Simulation summary

Au2 Mg1 O4 Rh1 in No. 10 | DFT (PBEsol) | density: 10.02 g/cc | density of states at the Fermi level: 0.70 per eV per atom